Task: estimate the DFT (LDA) result for rock salt Al0.67Sc0.33N with As on 2.08% of the anion sites (stress-free, one quasi-random Al32Sc16N47As cell) (remark: not checked against measurements).
Answer: a-axis length 4.207 angstrom

Task: estimate the DFT-PBEsol result for perovskite SrTiO3 with 4 Sr replaced by Pb in a supercell of 8 formula units (one quasi-random cell, stress-free, space group P42mc, pseudocubic axes a ≤ b ≤ c) (remark: not checked against measurements).
Answer: unit-cell dimension a 3.890 angstrom, b 3.890 angstrom, lattice parameter c 4.008 angstrom, volume per formula unit 60.64 Å3 and ⟨B–X–B⟩ angle (B = octahedral cation, X = bridging anion) 169.1 degrees

Task: estimate the DFT (LDA) result for rutile TiO2 with 2 Y for Ti and 1 O vacancy in 8 formula units (lowest arrangement found, (101) film clamped to the lattice of RuO2, space group P1, the ideal rutile cell's axes) (remark: not checked against measurements; the rutile cell is partly reconstructed; the film keeps a shear from its dopants' order).
Answer: unit-cell dimension a 4.596 angstrom, b 4.438 angstrom and lattice parameter c 3.182 angstrom

Q: What does DFT-PBEsol give for layered hexagonal (held flat) AlN with Sr on 12.5% of the cation sites and Ge on 12.5% of the cation sites (stress-free, one quasi-random Al36Sr6Ge6N48 cell) (remark: not checked against measurements)?
A: The a-axis length is 3.424 angstrom and the lattice constant c is 4.338 angstrom.

Q: What does DFT-PBEsol give for a TiO2/SiO2 superlattice (anatase structure, (001) orientation) (5 and 1 cation planes in turn, stress-free, space group I-4m2, the ideal anatase cell's axes a ≤ b) (remark: not checked against measurements; functionals give different space groups)?
A: The unit-cell dimension a is 3.704 angstrom, the b is 3.704 angstrom, the lattice parameter c is 9.581 angstrom and the volume per formula unit is 32.86 Å3.

Q: What does r2SCAN+rVV10 give for zinc blende Al0.67Sc0.33N with Ca on 2.08% of the cation sites and Ti on 2.08% of the cation sites (stress-free, one quasi-random Al30Sc16TiCaN48 cell) (remark: not checked against measurements)?
A: The a-axis length is 4.553 angstrom.

Task: estimate the DFT (r2SCAN) result for zirconium-doped, cation-deficient AlN, hexagonal BN-like polymorph with planarity enforced, 6.25% dopant and 2.08% compensating vacancies on cation sites (clamped to the wurtzite phase's (0001) plane at -1% biaxial strain, one quasi-random Al44Zr3N48 cell) (remark: not checked against measurements).
Answer: a-axis length 3.121 angstrom and lattice constant c 4.520 angstrom

Q: What does DFT-PBEsol give for (Be, Ge) co-doped layered hexagonal GaN with 12.5% Be and 12.5% Ge on the cation sites, layers held flat (stress-free, one quasi-random Ga36Be6Ge6N48 cell) (remark: not checked against measurements)?
A: The a-axis length is 3.236 angstrom and the lattice constant c is 4.770 angstrom.

Q: What does DFT-PBEsol give for layered hexagonal (held flat) ZnO with Na on 16.7% of the cation sites and In on 16.7% of the cation sites (stress-free, one quasi-random Zn32Na8In8O48 cell) (remark: not checked against measurements)?
A: The a-axis length is 3.545 angstrom and the lattice constant c is 4.500 angstrom.

Task: estimate the DFT (r2SCAN) result for Zn-doped layered hexagonal BeO (25% of cation sites, layers held flat) (stress-free, one quasi-random Be36Zn12O48 cell) (remark: not checked against measurements).
Answer: a-axis length 2.837 angstrom and lattice constant c 5.207 angstrom

Task: estimate the r2SCAN+rVV10 result for Zn0.67Mg0.33O in the NaCl (B1) structure with 12.5% scandium on the metal sites and compensating metal vacancies on 6.25% of them (stress-free, one quasi-random Zn23Mg16Sc6O48 cell) (remark: not checked against measurements).
Answer: a-axis length 4.263 angstrom

Task: estimate the DFT (r2SCAN) result for (Ga, La) co-doped layered hexagonal AlN with 8.33% Ga and 8.33% La on the cation sites, layers held flat (stress-free, one quasi-random Al40Ga4La4N48 cell) (remark: not checked against measurements).
Answer: a-axis length 3.373 angstrom and lattice constant c 4.376 angstrom

Q: What does r2SCAN+rVV10 give for Sn-doped zinc-blende ZnO (2.08% of cation sites) with 2.08% compensating cation vacancies (stress-free, one quasi-random Zn46SnO48 cell) (remark: not checked against measurements)?
A: The a-axis length is 4.549 angstrom.

Q: What does DFT (LDA) give for Ba- and W-codoped o-Hf0.5Zr0.5O2 (Pca2₁), Ba at 6.25% and W at 6.25% of the cation sublattice (stress-free, one quasi-random Hf14Zr14Ba2W2O64 cell) (remark: not checked against measurements)?
A: The a-axis length is 5.222 angstrom, the lattice parameter b is 5.053 angstrom and the lattice constant c is 5.070 angstrom.

Task: estimate the DFT-PBEsol result for zinc blende ZnO with Hf on 4.17% of the cation sites and compensating vacancies on 4.17% of the cation sites (stress-free, one quasi-random Zn44Hf2O48 cell) (remark: not checked against measurements).
Answer: a-axis length 4.542 angstrom

Q: What does DFT (LDA) give for Cd-doped layered hexagonal ZnO (25% of cation sites, layers held flat) (clamped to the wurtzite phase's (0001) plane at 0% biaxial strain, one quasi-random Zn36Cd12O48 cell) (remark: not checked against measurements)?
A: The a-axis length is 3.278 angstrom and the lattice constant c is 4.824 angstrom.